DFT results

Within DFT-r2SCAN, AgNi (#123) (+2.4% strain applied along the [001] axis) is found to have a DOS within ~0.2 eV of E$_{F}$ of 0.991 states/eV per atom, a Fermi-surface average of v$_{F}$ of 3.604 10⁵ m/s, a spin polarization around the Fermi energy of -66.35 % and a highest spin magnetic moment among all atomic sites of 0.427 μB.